DFT results

Q: What does HSE06 on r2SCAN geometries give for an In atom (neighbours O at 2.02, 2.05, 2.09 and 2.14 Å; nearest metal In at 3.14 Å; 2.15 Å from the defect) at an O vacancy (charge +1; the missing O was bonded to 4 In; nearest metals In at 2.2 Å, In at 2.2 Å, In at 2.3 Å, In at 2.3 Å and Ga at 3.8 Å) in In-Ga-Zn oxide (amorphous, 3:1:1 metal atomic ratio) (remark: not checked against measurements; a learned potential made the glass; it may ionize in a larger cell; this method's Ga and In couplings were 30 to 70% too small in two measured radicals; the isotropic part lacks core polarization; this form is never the stable one in HSE06)?
A: The isotropic ¹¹⁵In hyperfine coupling is 108 MHz, the principal ¹¹⁵In hyperfine value (smallest in size) is 101 MHz, the principal ¹¹⁵In hyperfine value (middle in size) is 102 MHz and the principal ¹¹⁵In hyperfine value (largest in size) is 121 MHz.

Task: estimate the HSE06 on r2SCAN geometries result for an In atom (neighbours O at 2.06, 2.16, 2.18, 2.19, 2.24 and 2.28 Å; nearest metal Zn at 3.01 Å; 4.04 Å from the defect) at an O vacancy (charge +1; the missing O was bonded to 1 Ga and 2 Zn; nearest metals Ga at 1.5 Å, Zn at 1.8 Å, Zn at 2.1 Å, Zn at 3.4 Å and Ga at 3.6 Å) in a-InGaZnO4 at a low density of 5.24 g/cm³ (remark: not checked against measurements; a learned potential made the glass; this method's Ga and In couplings were 30 to 70% too small in two measured radicals; the isotropic part lacks core polarization; this form is never the stable one in HSE06).
Answer: isotropic ¹¹⁵In hyperfine coupling 74.4 MHz, principal ¹¹⁵In hyperfine value (smallest in size) 70.5 MHz, principal ¹¹⁵In hyperfine value (middle in size) 70.9 MHz and principal ¹¹⁵In hyperfine value (largest in size) 81.7 MHz

Task: estimate the LAK on r2SCAN geometries result for an In atom (neighbours O at 2.03, 2.05, 2.06, 2.17 and 2.37 Å; nearest metal Zn at 3.23 Å; 3.92 Å from the defect) at an O vacancy (charge +1; the missing O was bonded to 1 In, 1 Ga and 2 Zn; nearest metals Zn at 2.2 Å, Ga at 2.3 Å, In at 2.5 Å, Zn at 2.7 Å and Zn at 2.9 Å) in In-Ga-Zn oxide (amorphous, 1:1:2 metal atomic ratio) (remark: not checked against measurements; a learned potential made the glass; the isotropic part lacks core polarization; this form is never the stable one in HSE06).
Answer: isotropic ¹¹⁵In hyperfine coupling 53.6 MHz, principal ¹¹⁵In hyperfine value (smallest in size) 52.5 MHz, principal ¹¹⁵In hyperfine value (middle in size) 53.0 MHz and principal ¹¹⁵In hyperfine value (largest in size) 55.2 MHz

Q: What does LAK on r2SCAN geometries give for an In atom (neighbours O at 2.07, 2.10, 2.12, 2.15 and 2.29 Å; nearest metal In at 3.21 Å; 3.31 Å from the defect) at an O vacancy holding one H (charge 0; as H on metal; the missing O was bonded to 2 In, 1 Ga and 1 Zn; nearest metals In at 2.0 Å, In at 2.0 Å, In at 2.6 Å, In at 3.3 Å and Ga at 3.5 Å) in amorphous In-Ga-Zn oxide (In:Ga:Zn = 5:1:3) (remark: not checked against measurements; a learned potential made the glass; the structure isn't a minimum in HSE06; it may ionize in a larger cell; the isotropic part lacks core polarization; this form is never the stable one in HSE06)?
A: The isotropic ¹¹⁵In hyperfine coupling is 132 MHz, the principal ¹¹⁵In hyperfine value (smallest in size) is 130 MHz, the principal ¹¹⁵In hyperfine value (middle in size) is 131 MHz and the principal ¹¹⁵In hyperfine value (largest in size) is 134 MHz.

Task: estimate the HSE06 on r2SCAN geometries result for an In atom (neighbours O at 2.04, 2.08, 2.12 and 2.13 Å; nearest metal Zn at 3.07 Å; 2.02 Å from the defect) at an O vacancy (charge +1; the missing O was bonded to 3 In; nearest metals In at 2.0 Å, In at 2.0 Å, In at 2.2 Å, Zn at 3.2 Å and Zn at 3.2 Å) in a-InZnO (In:Zn = 1:5) (remark: not checked against measurements; a learned potential made the glass; it may ionize in a larger cell; this method's Ga and In couplings were 30 to 70% too small in two measured radicals; the isotropic part lacks core polarization; this form is never the stable one in HSE06).
Answer: isotropic ¹¹⁵In hyperfine coupling 208 MHz, principal ¹¹⁵In hyperfine value (smallest in size) 196 MHz, principal ¹¹⁵In hyperfine value (middle in size) 199 MHz and principal ¹¹⁵In hyperfine value (largest in size) 230 MHz

Task: estimate the r²SCAN result for an In atom (neighbours O at 2.08, 2.09, 2.18, 2.20 and 2.31 Å; H at 2.02 Å; nearest metal Zn at 3.00 Å; 2.02 Å from the defect) at interstitial H (charge 0; as H on metal; nearest metals Zn at 1.7 Å, In at 2.0 Å, Zn at 2.8 Å, Zn at 2.9 Å and Zn at 3.0 Å) in In-Ga-Zn oxide (amorphous, 2:1:3 metal atomic ratio) (remark: a learned potential made the glass; the structure isn't a minimum in HSE06; this method's Ga and In couplings were 30 to 70% too small in two measured radicals; the isotropic part lacks core polarization; this form is never the stable one in HSE06).
Answer: isotropic ¹¹⁵In hyperfine coupling -121 MHz, principal ¹¹⁵In hyperfine value (smallest in size) -82.0 MHz, principal ¹¹⁵In hyperfine value (middle in size) -138 MHz and principal ¹¹⁵In hyperfine value (largest in size) -143 MHz

Q: What does LAK on r2SCAN geometries give for an In atom (neighbours O at 2.09, 2.12, 2.19, 2.20, 2.33 and 2.38 Å; nearest metal Ga at 3.26 Å; 6.25 Å from the defect) at an O vacancy holding one H (charge 0; as H on metal; the missing O was bonded to 1 In and 2 Ga; nearest metals Ga at 1.6 Å, Ga at 1.7 Å, In at 2.9 Å, Ga at 3.1 Å and Ga at 3.2 Å) in a-InGaO (In:Ga = 1:2) (remark: not checked against measurements; a learned potential made the glass; the isotropic part lacks core polarization; this form is never the stable one in HSE06)?
A: The isotropic ¹¹⁵In hyperfine coupling is 51.5 MHz, the principal ¹¹⁵In hyperfine value (smallest in size) is 49.1 MHz, the principal ¹¹⁵In hyperfine value (middle in size) is 49.4 MHz and the principal ¹¹⁵In hyperfine value (largest in size) is 56.2 MHz.

Q: What does r²SCAN give for an In atom (neighbours O at 2.03, 2.06, 2.06 and 2.09 Å; nearest metal Ga at 3.25 Å; 2.54 Å from the defect) at interstitial H (charge 0; as H on metal; nearest metals In at 1.9 Å, Ga at 2.3 Å, In at 2.5 Å, Ga at 2.9 Å and In at 3.1 Å) in amorphous In-Ga oxide (In:Ga = 1:1) (remark: a learned potential made the glass; the structure isn't a minimum in HSE06; this method's Ga and In couplings were 30 to 70% too small in two measured radicals; the isotropic part lacks core polarization; this form is never the stable one in HSE06)?
A: The isotropic ¹¹⁵In hyperfine coupling is -96.0 MHz, the principal ¹¹⁵In hyperfine value (smallest in size) is -92.0 MHz, the principal ¹¹⁵In hyperfine value (middle in size) is -95.0 MHz and the principal ¹¹⁵In hyperfine value (largest in size) is -100 MHz.